Q: What does RPBE give for hcp-Ru STGB (20-21)[1-210] with In solute (one solute atom per 0.72 nm²) (remark: the same calculation in r2SCAN missed its lab check)?
A: The solute binding energy at the most stable site relative to a substitutional site in bulk Ru, negative if bound is -1.08 eV.